With r2SCAN+rVV10, we obtain for In2Ba4Te2S5 in P4/mbm, No. 127 a net magnetic moment of 0.0 μB per atom.

Calculations on PbW2O8 in P2/c with hybrid DFT (HSE06) yield a formation energy of -1.7 eV per atom.

Calculations on CrTiAs in P-62m, No. 189 with DFT (r2SCAN) yield an elongation of the equilibrium shape of 1, a flatness of the equilibrium shape of 1.078, a mean surface energy of the equilibrium shape of 1.42 J/m², a formation energy of a 5 nm particle of -0.456 eV per atom and a sphericity of the equilibrium shape of 0.94.

With DFT (r2SCAN), we obtain for a neutral O vacancy (VO) in Hf3GeO8 in I-42m, No. 121 a change of the net moment by a vacancy of 0.00 μB.

With DFT (r2SCAN), we obtain for MoW6Ta3 in P21/m, No. 11 a volume of 16 Å³ per atom.

Calculations on Tl2HgSb in P4/mmm, No. 123 with r2SCAN+rVV10 yield a volume of 28 Å³ per atom.

Calculations on SnGaNb6 in Pm-3, No. 200 with DFT (r2SCAN) yield a volume of 18 Å³ per atom.

With DFT-LDA, we obtain for beta-Ta3Ge a shear modulus of 84 GPa and a Young's modulus of 224 GPa.

Calculations on the (10-11) face of Ga5Ag12Ca2 in R-3m, No. 166 with DFT (r2SCAN) yield a surface energy of 0.9 J/m².

Calculations on interstitial S (S(i)) in HfSr4O6 in R-3c, No. 167 with the study of a defect (r2SCAN, against HSE06's band edges) yield a defect's formation energy in mid-gap, under the growth that favours it of 3.16 eV and an interstitial's formation energy in mid-gap, from its element of 1.78 eV.

With DFT (r2SCAN), we obtain for the (1 0 1) face of CdHg7Tl24Br40 in I-4m2, No. 119 (remark: perhaps lowered by a distortion) a surface energy of 0.2 J/m².

Calculations on SnHf3O8 in P2, No. 3 with r2SCAN+rVV10 yield a formation energy of -3.3 eV per atom.